## S-adsorbed Al(111) (θ = 14.5 S/nm², initially adsorbate-free surface), reaction 1/2 S2(g) → S(surface), 0.83 nm² cell
r2SCAN+rVV10 results
remark: this method missed its lab check; a rebuilt layer, which a real surface needn't reach
mean ΔE_rxn from zero up to this coverage: -2.64 eV
average reaction energy from 10.9 per nm² to this coverage: -2.82 eV

## initially bare Si0.5Ge0.5(100), with buckled dimers (p(2×2)), after adsorbing 8.2 Br per nm², reaction Br(g) → Br(surface), 1.23 nm² cell
RPBE//r2SCAN+rVV10 results
remark: r2SCAN+rVV10 missed its lab check on metals; a rebuilt layer, which a real surface needn't reach; one random arrangement of the alloy
mean ΔE_rxn from zero up to this coverage: -2.47 eV

## O-adsorbed W(110) (θ = 4.7 O/nm², initially adsorbate-free surface), reaction 1/2 O2(g) → O(surface), 0.85 nm² cell
rev-vdW-DF2//r2SCAN+rVV10 results
remark: r2SCAN+rVV10 missed its lab check
mean ΔE_rxn from zero up to this coverage: -4.35 eV
average reaction energy from 3.5 per nm² to this coverage: -4.24 eV

## initially bare monoclinic HfO2(-111), after replacing 5.3 O per nm² by S, reaction O(surface) + 1/2 S2(g) → S(surface) + 1/2 O2(g), 1.31 nm² cell
HSE06//r2SCAN+rVV10 results
remark: not checked against measurements
mean ΔE_rxn from zero up to this coverage: 1.78 eV

## initially clean NiSi(010) (Pnma setting, b the shortest axis) after adsorption of 3.5 F/nm², reaction F(g) → F(surface), 1.13 nm² cell
rev-vdW-DF2//r2SCAN+rVV10 results
remark: not checked against measurements; the starting surface has a lower form
mean ΔE_rxn from zero up to this coverage: -5.54 eV

## Si(100)-p(2×2) + 3.4 F/nm², adsorbed on the bare buckled-dimer surface, reaction 1/2 F2(g) → F(surface), 1.18 nm² cell
rev-vdW-DF2//r2SCAN+rVV10 results
remark: r2SCAN+rVV10 missed its lab check on metals
mean ΔE_rxn from zero up to this coverage: -4.59 eV
average reaction energy from 1.7 per nm² to this coverage: -4.60 eV

## Ge(100)-p(2×2) + 15.6 F/nm², adsorbed on the bare buckled-dimer surface, reaction F(g) → F(surface), 1.28 nm² cell
rev-vdW-DF2//r2SCAN+rVV10 results
remark: r2SCAN+rVV10 missed its lab check on metals; a rebuilt layer, which a real surface needn't reach
mean ΔE_rxn from zero up to this coverage: -4.45 eV

## clean (101) surface of anatase TiO2 with 1.7 O nm⁻² exchanged for F at a ratio of 2 F per O, reaction O(surface) + F2(g) → 2 F(surface) + 1/2 O2(g), 1.16 nm² cell
r2SCAN+rVV10 results
remark: not checked against measurements
mean ΔE_rxn from zero up to this coverage: -4.70 eV

## initially clean amorphous InGaZnO4 with 6.0 O atoms per nm² each replaced by 2 Cl, reaction O(surface) + 2 HCl(g) → 2 Cl(surface) + H2O(g), 1.16 nm² cell
RPBE//r2SCAN+rVV10 results
remark: not checked against measurements; a rebuilt layer, which a real surface needn't reach; one patch of a glass that a learned potential made
mean ΔE_rxn from zero up to this coverage: -1.51 eV
average reaction energy from 3.4 per nm² to this coverage: -1.28 eV

## F-adsorbed Mo(100) (θ = 2.5 F/nm², initially adsorbate-free surface), reaction 1/2 F2(g) → F(surface), 0.79 nm² cell
RPBE//r2SCAN+rVV10 results
remark: r2SCAN+rVV10 missed its lab check; a rebuilt layer, which a real surface needn't reach; r2SCAN+rVV10's magnetism here may be an artefact
mean ΔE_rxn from zero up to this coverage: -4.01 eV
average reaction energy from 1.3 per nm² to this coverage: -3.94 eV

## AlN(10-10), with one NH2 on each top Al and one H on each top N, after replacing 4.3 NH2 per nm² by Cl, reaction NH2(surface) + HCl(g) → Cl(surface) + NH3(g), 0.93 nm² cell
HSE06//r2SCAN+rVV10 results
remark: not checked against measurements
mean ΔE_rxn from zero up to this coverage: -0.98 eV
average reaction energy from 2.2 per nm² to this coverage: -0.93 eV

## Br-adsorbed Au(100) (θ = 5.9 Br/nm², initially adsorbate-free surface), reaction Br(g) → Br(surface), 1.34 nm² cell
r2SCAN+rVV10 results
remark: this method missed its lab check
mean ΔE_rxn from zero up to this coverage: -2.64 eV

## (0001) surface of 4H-polytype SiC after F displaces 1.0 OH per nm² from an adlayer of one OH on each top Si, reaction OH(surface) + HF(g) → F(surface) + H2O(g), 0.98 nm² cell
RPBE//r2SCAN+rVV10 results
remark: r2SCAN+rVV10 missed its lab check on metals; on the hexagonally stacked one of this polytype's two terraces; the starting surface has a lower form
mean ΔE_rxn from zero up to this coverage: -0.30 eV

## clean (10-10) surface of GaN following HCl adsorption to a coverage of 4.1 molecules/nm², reaction HCl(g) → HCl(surface, split or whole), 0.99 nm² cell
rev-vdW-DF2//r2SCAN+rVV10 results
remark: not checked against measurements
mean ΔE_rxn from zero up to this coverage: -2.98 eV
average reaction energy from 3.0 per nm² to this coverage: -3.07 eV

## rearranged form of α-cristobalite SiO2(101) with NH2, after replacing 4.9 NH2 per nm² by Cl, reaction NH2(surface) + HCl(g) → Cl(surface) + NH3(g), 1.63 nm² cell
r2SCAN+rVV10 results
remark: not checked against measurements; the surface is metastable, as it has a lower form
mean ΔE_rxn from zero up to this coverage: -0.28 eV
average reaction energy from 3.7 per nm² to this coverage: -0.25 eV

## Ir(111), with a quarter layer of O in fcc hollows (2×2), after adsorbing 7.9 Cl per nm², reaction Cl(g) → Cl(surface), 1.02 nm² cell
RPBE//r2SCAN+rVV10 results
remark: r2SCAN+rVV10 missed its lab check
mean ΔE_rxn from zero up to this coverage: -1.86 eV

## Br-adsorbed Pt(111) (θ = 5.0 Br/nm², initially adsorbate-free surface), reaction Br(g) → Br(surface), 0.80 nm² cell
r2SCAN+rVV10 results
remark: this method missed its lab check; r2SCAN+rVV10's magnetism here may be an artefact
mean ΔE_rxn from zero up to this coverage: -2.80 eV

## hydroxylated bixbyite In2O3(111), with 3.4 bridging OH per nm², after replacing 2.3 OH per nm² by F, reaction OH(surface) + 1/2 F2(g) → F(surface) + 1/2 O2(g) + 1/2 H2(g), 1.78 nm² cell
rev-vdW-DF2//r2SCAN+rVV10 results
remark: not checked against measurements
mean ΔE_rxn from zero up to this coverage: -0.62 eV

## initially bare Ag(111), after adsorbing 6.9 I per nm², reaction I(g) → I(surface), 0.86 nm² cell
RPBE//r2SCAN+rVV10 results
remark: r2SCAN+rVV10 missed its lab check; a rebuilt layer, which a real surface needn't reach
mean ΔE_rxn from zero up to this coverage: -1.64 eV

## wurtzite ZnO(0001), hydroxylated at 5.6 bridging OH per nm², with F substituted for 5.5 OH per nm², reaction OH(surface) + HF(g) → F(surface) + H2O(g), 1.08 nm² cell
RPBE//r2SCAN+rVV10 results
remark: not checked against measurements; the polar slab has an unscreened field
mean ΔE_rxn from zero up to this coverage: -0.43 eV
average reaction energy from 3.7 per nm² to this coverage: -0.33 eV

## previously bare (111) facet of bixbyite-phase Y2O3 on which O atoms at an areal density of 0.5 nm⁻² have each been replaced with 2 Cl, reaction O(surface) + Cl2(g) → 2 Cl(surface) + 1/2 O2(g), 1.94 nm² cell
r2SCAN+rVV10 results
remark: not checked against measurements
mean ΔE_rxn from zero up to this coverage: -3.38 eV

## initially bare Cu(111), after adsorbing 13.7 Cl per nm², reaction 1/2 Cl2(g) → Cl(surface), 0.66 nm² cell
RPBE//r2SCAN+rVV10 results
remark: r2SCAN+rVV10 missed its lab check; a rebuilt layer, which a real surface needn't reach
mean ΔE_rxn from zero up to this coverage: -1.03 eV
average reaction energy from 9.1 per nm² to this coverage: -1.00 eV

## hydroxylated β-Ga2O3(010), with 5.8 terminal OH and 5.8 bridging OH per nm², after replacing 8.7 OH per nm² by Cl, reaction OH(surface) + HCl(g) → Cl(surface) + H2O(g), 1.37 nm² cell
r2SCAN+rVV10 results
remark: not checked against measurements; a rebuilt layer, which a real surface needn't reach
mean ΔE_rxn from zero up to this coverage: -0.13 eV
average reaction energy from 5.8 per nm² to this coverage: 0.36 eV

## clean TiN(100) surface after uptake of 11.2 O atoms/nm², reaction O(g) → O(surface), 0.71 nm² cell
r2SCAN+rVV10 results
remark: not checked against measurements; a rebuilt layer, which a real surface needn't reach; the slab may be too thin
mean ΔE_rxn from zero up to this coverage: -6.17 eV

## restructured amorphous Al2O3 surface bearing OH groups following uptake of 3.6 HF per nm², reaction HF(g) → HF(surface, split or whole), 1.11 nm² cell
r2SCAN+rVV10 results
remark: not checked against measurements; a rebuilt layer, which a real surface needn't reach; one patch of a glass that a learned potential made
mean ΔE_rxn from zero up to this coverage: -1.53 eV
average reaction energy from 1.8 per nm² to this coverage: -1.45 eV

## β-Si3N4(0001) with 6.0 NH2 per nm² and 6.0 NH per nm², after exchanging 6.0 NH2 per nm² for Cl, reaction NH2(surface) + 1/2 Cl2(g) → Cl(surface) + 1/2 N2(g) + H2(g), 1.50 nm² cell
RPBE//r2SCAN+rVV10 results
remark: not checked against measurements
mean ΔE_rxn from zero up to this coverage: -0.48 eV

## initially clean rutile SnO2(110) with 1.6 O atoms per nm² each replaced by 2 Cl atoms, reaction O(surface) + 2 HCl(g) → 2 Cl(surface) + H2O(g), 1.29 nm² cell
RPBE//r2SCAN+rVV10 results
remark: not checked against measurements; sensitive to the slab's thickness
mean ΔE_rxn from zero up to this coverage: -1.33 eV
average reaction energy from 0.8 per nm² to this coverage: -1.30 eV

## (010)-oriented α-phase MoO3 (initially adsorbate-free) with 2 F substituted per O removed, at 0.8 O removed per nm², reaction O(surface) + 2 HF(g) → 2 F(surface) + H2O(g), 1.29 nm² cell
rev-vdW-DF2//r2SCAN+rVV10 results
remark: not checked against measurements; the slab may be too thin
mean ΔE_rxn from zero up to this coverage: 0.14 eV

## clean InP(110) surface after uptake of 5.4 F atoms/nm², reaction F(g) → F(surface), 1.47 nm² cell
rev-vdW-DF2//r2SCAN+rVV10 results
remark: r2SCAN+rVV10 missed its lab check on metals; a rebuilt layer, which a real surface needn't reach
mean ΔE_rxn from zero up to this coverage: -4.46 eV

## clean NiAl(110) surface after uptake of 26.0 O atoms/nm², reaction O(g) → O(surface), 0.92 nm² cell
rev-vdW-DF2//r2SCAN+rVV10 results
remark: r2SCAN+rVV10 missed its lab check; a rebuilt layer, which a real surface needn't reach
mean ΔE_rxn from zero up to this coverage: -7.02 eV

## initially bare NiO(100) after substitution of 5.8 O per nm², each by 2 Cl, reaction O(surface) + Cl2(g) → 2 Cl(surface) + 1/2 O2(g), 1.38 nm² cell
r2SCAN+rVV10 results
remark: not checked against measurements; a rebuilt layer, which a real surface needn't reach
mean ΔE_rxn from zero up to this coverage: -0.95 eV